InGaZnO₄ with an amorphous structure, Ga atom (bonded to 4 O; 2.27 Å from the defect) at interstitial H (charge +1; as a hydroxyl; nearest metals Ga at 2.3 Å, Ga at 2.4 Å, Zn at 2.6 Å, Zn at 2.6 Å and Ga at 2.9 Å) | LAK on r2SCAN geometries (remark: such values missed their lab check; a learned potential made the glass) | ⁷¹Ga NMR quadrupolar coupling parameter C_Q -11.3 MHz